DFT results

formula, space group, method, remark, result
C₁₇H₁₃F₃O₅S, P1̄, rVV10, -, a-axis lattice constant 8.229 Å; lattice parameter b 9.263 Å; unit-cell parameter c 11.06 Å; volumetric mass density 1.628 g cm⁻³; average nearest-neighbor distance 1.222 Å; minimum first-shell coordination distance d_min of S 1.441 Å
B11 TiAg, P4/nmm, DFT-LDA, doubtful, mean Fermi speed 3.495 10⁵ m/s
Mg₂HgS₂Te, Cm, PET-MAD-S 1.6 (machine-learned potential), -, compression modulus 48 GPa
HfZrO₄, Pm, r²SCAN, doubtful, me* 1.19 m₀